According to DFT-LDA, a (001) slab of Au (gold) (thickness t = 10.2 Å) has a DOS within ~0.2 eV of EF of 0.269 states/eV per atom.

According to DFT-LDA, V2CN (P4/mmm) has a DOS within ~0.2 eV of EF of 0.608 states/eV per atom and an average Fermi velocity of 4.897 10⁵ m/s.

According to PW91, TiPdSi2(010) (P21/m) (thickness t = 3.5 Å) has a DOS within ~0.2 eV of EF of 0.766 states/eV per atom.

At the DFT (PBEsol) level, the (11-20) surface of NbSi3C4 (R3m) (7.8 Å film) shows a DOS within ~0.2 eV of EF of 0.208 states/eV per atom.

According to DFT (PBEsol), the (100) surface of PtNiSi2 (Pmn21) (3.5 Å film) has a DOS within ~0.2 eV of EF of 0.621 states/eV per atom.

According to DFT (PBEsol), beta-iron monoboride(001) (Pnma) (thickness t = 5.9 Å) has a DOS within ~0.2 eV of EF of 0.608 states/eV per atom, an electron spin polarization in an energy window around EF of -50.22 % and a largest on-site spin moment of 1.936 μ_B.

According to DFT (PBEsol), B2 MgAu(110) (Pm-3m) (thickness t = 9.2 Å) (remark: doubtful) has a DOS within ~0.2 eV of EF of 0.369 states/eV per atom.

According to DFT (PBEsol), NbNi3(100) (Pmmn) (thickness t = 4.2 Å) has a DOS within ~0.2 eV of EF of 0.931 states/eV per atom.

At the AM05 level, the (10-10) surface of NbMo2 (P-3m1) (7.9 Å film) (remark: doubtful: the cells may differ in a second way, such as a distortion that only some of them made, so their differences needn't come from the stated change) shows a DOS within ~0.2 eV of EF of 0.992 states/eV per atom.

According to DFT (PBE), a (10-10)-oriented film of TiMoN2 (approximately 7 Å thick, with As on the outermost N sites) has a DOS within ~0.2 eV of EF of 0.652 states/eV per atom.

According to DFT (PBEsol), MoSiC2 (P63mc) has a DOS within ~0.2 eV of EF of 0.351 states/eV per atom.

According to WC, ZrGeSb (P4/nmm) has a DOS within ~0.2 eV of EF of 0.347 states/eV per atom.